Simulation summary

compound, space group, functional, V/N [Å^3/atom]
ZnHg5STe5, P3m1, Stillinger-Weber (force field), 31
Na2H2Te, C2/c, PET-OMat-S (machine-learned potential), 21
RhKBr6, R-3, BEEF-vdW, 31
Zr2Ru6C, Fm-3m, PET-MAD-S 1.6 (machine-learned potential), 14